Calculated properties

A neutral Co vacancy (next to 2 Al, 8 Co and 2 Ti) in TiCo6Al [P4/mmm] (32-atom cell) was studied in GGA-PBEsol, where its DOS within ~0.4 eV of EF equals 1.275 states/eV per atom, its spin polarization P close to the Fermi level equals -58.91 %, its total spin magnetic moment of the cell equals 23.9 μ_B and its largest local magnetic moment (spin contribution) equals 1.394 μ_B. Tantalum replacing magnesium in chalcopyrite MgGeP₂ (10% Ta-doped) was studied in GGA-PBEsol (remark: doubtful: the moment doesn't fit the electron count, so bands are partly filled on this k-mesh), where its total spin magnetic moment of the cell equals 0.777 μ_B and its largest local magnetic moment (spin contribution) equals 0.261 μ_B. CsClF6 [R-3] was studied in r2SCAN+SOC (remark: doubtful), where its effective mass of electrons equals 3.56 mₑ. The (112̄0) surface of HfZrSbAs [P3̄m1] (slab thickness = 3.9 Å) was studied in rev-vdW-DF2, where its work function Φ equals 4.74 eV. Within r²SCAN, selenium replacing nitrogen in Hf₄ZnN₂S [P6̄m2] (1 out of 8) (remark: doubtful) is found to have a substitution energy E_sub of 3.94 eV. Within GGA-PBEsol, Ta₂TiCr₃P₃ [Amm2] is found to have a DOS within ~0.4 eV of EF of 0.595 states/eV per atom, an arithmetic mean of the Voigt and Reuss shear moduli of 142.1 GPa, a Young's modulus E in the Hill approximation of 358.7 GPa, a highest Γ-point phonon frequency of the simulation cell of 454.9 1/cm, a mixing energy relative to TaCrP and TiCrP in the P6̄2m structure of -19.60 meV/atom and a ν_VRH of 0.262. ScZrRuCo [F4̄3m] was studied in PET-OMat-S (machine-learned potential), where its longitudinal sound speed in the polycrystalline material equals 5.488 km/s, its vt (polycrystal) equals 2.855 km/s and its θD from elastic constants equals 374.2 K. A (100) slab of WMoCr (~9 Å thick, indexed on the ordered crystal's axes, outermost Cr replaced by Mn) was studied in r²SCAN (remark: doubtful), where its work function Φ equals 3.95 eV. Within GGA-PBEsol, lutetium replacing niobium in NbTe₄ [C2/c] (1 out of 6) is found to have a theoretical occupied-unoccupied gap of 0.000 eV. Within r²SCAN, magnesium replacing gold in α-TiAu (1 out of 16) is found to have a substitution energy E_sub of 0.77 eV. Within GGA-PBEsol, a neutral Te vacancy in BeZn2Se2Te [P3m1] (24-atom cell) is found to have a theoretical maximum gap around the Fermi energy of 1.542 eV and a theoretical occupied-unoccupied gap of 1.542 eV. The (110) surface of Mg₂TaN₃ [C2/c] (slab thickness = 9.9 Å) was studied in BLYP (remark: doubtful: it includes the strain energy of another functional's geometry), where its E_surf equals 1.27 J m⁻². Within MACE-MPA-0 (machine-learned potential), Mn₃Fe₈Si₅ [Pm3̄m] is found to have an atomic volume of 10.7 Å^3/atom. As measured, bulk TaPt (phase not stated) has a band gap of 0 eV (a metal, no gap). Within HSE, the (110) surface of TaPt [P4/mmm] (slab thickness = 17.8 Å) is found to have a theoretical band-gap energy of 0.00 eV. A neutral oxygen monovacancy (next to 2 Ir) in Lu₂Ir₂O₇ [Fd3̄m] (44-atom supercell, referenced to the pure elements) was studied in GGA-PBEsol, where its formation enthalpy equals 3.53 eV. Within HSE, TaNbO₄F₂ [Imm2] is found to have an atomic volume of 15.1 Å^3/atom. Within HSE, a neutral platinum monovacancy in CaPt₃B [P3̄1m] (30-atom supercell, referenced to the pure elements) (remark: doubtful: it includes the strain energy of another functional's geometry) is found to have a formation enthalpy of 2.56 eV. Within HSE, neutral hydrogen at an interstitial site in RuIrO₄ [I4₁md] (24-atom supercell, referenced to the pure elements) (remark: doubtful: it includes the strain energy of another functional's geometry) is found to have a formation enthalpy of -0.45 eV. A free-standing 2D crystal of ScAlCl₆ [R3] (1L) was studied in HSE, where its theoretical lowest direct band-gap energy E_dir equals 5.410 eV. Within HISS, strontium replacing cesium in Cs₂Li₂HfSe₄ [C222] (1 out of 8) is found to have a theoretical maximum gap around the Fermi energy of 3.244 eV, a total spin magnetic moment of the cell of 1 μ_B and a largest local magnetic moment (spin contribution) of 0.166 μ_B. CaCu₂Au₂Al₈ [C2/m] was studied in GGA-PBEsol (remark: doubtful: the cell and its end members may not have kept one structure), where its mixing energy relative to CaCu₄Al₈ and CaAu₄Al₈ in the I4/mmm structure equals -18.61 meV/atom. A neutral Ti vacancy (next to 1 C and 5 N) in Ti5VC3N3 [Pm] (24-atom cell) was studied in OFR2, where its DOS within ~0.4 eV of EF equals 0.290 states/eV per atom. Within r2SCAN+rVV10, the (001) surface of Ir₂Co [C2/m] (slab thickness = 12.0 Å) is found to have a net magnetic moment μ of 0.79 Bohr magnetons per atom. Within r²SCAN, La₂Ti₁₃Se₁₂ [P1] (dopants close together) is found to have a d_min(La–La) of 3.059 Å. The (0001) surface of MnNi3 [P63/mmc] (6.1 Å film) was studied in r²SCAN (remark: doubtful), where its DOS within ~0.2 eV of EF equals 0.658 states/eV per atom and its spin polarization P close to the Fermi level equals -63.23 %. A neutral cesium monovacancy in CsLaTe₂ [P6₃/mmc] (32 atoms per supercell) was studied in r2SCAN+D4, where its theoretical maximum gap around the Fermi energy equals 2.055 eV and its theoretical occupied-unoccupied gap equals 0.000 eV. Within LDA, the (010) surface of FeSb₂ [Pnnm] (slab thickness = 16.1 Å) (remark: doubtful) is found to have a work function Φ of 4.84 eV. Hf substituting for Ti (site 2 of 2) in TiTaRu2 [Cmmm] (1 in 6) was studied in PET-MAD-S 1.6 (machine-learned potential), where its substitution energy E_sub equals 0.07 eV. Within HSE, Hf substituting for Ga in α-AgGaO2 [R-3m] (1 in 7) is found to have a substitution energy E_sub of -3.18 eV. Within HSE, the (010) surface of In₂AlAs₂Sb [Cm] (slab thickness = 10.8 Å) is found to have a VBM depth below vacuum of 5.23 eV. PtSnS [Pca21] was studied in HSE, where its theoretical maximum gap around the Fermi energy equals 1.032 eV and its theoretical occupied-unoccupied gap equals 1.032 eV. Within MS1, a neutral Mn vacancy in YbMnSb2 [P4/nmm] (32-atom cell) (remark: 4f levels left out; 4f moments left out) is found to have a total spin magnetic moment of the cell of 1 μ_B and a largest local magnetic moment (spin contribution) of 3.879 μ_B.